DFT results

Formula & Case & Method & Remark & Electron barrier [eV] & Hole barrier [eV] \\
\hline
GaP(100) with a Ta$_3$Sn overlayer & - & r2SCAN with HSE06 band edges & this method failed its lab check & 0.99 & 1.25 \\
Al impurity at the In site of the TiN(001)/InP(001) heterointerface & 1.43×10¹⁴ cm⁻² & r2SCAN meta-GGA & the Fermi level reaches a band edge; an idealized interface; this method failed its lab check on Si and Ge & 0.05 & 0.98 \\
P-3m1 TiTe2(0001) on Pmc21 ScAlN2(010) [wurtzite (10-10)] & - & r2SCAN+rVV10 with HSE06 band edges & this method failed a lab check: a barrier's change between two metals on one substrate & 3.42 & 0.79 \\
AlGaN$_2$(10$\bar{1}$0) with a La$_3$Sn$_7$ overlayer & - & r2SCAN with HSE06 band edges & this method failed its lab check & 2.15 & 2.04 \\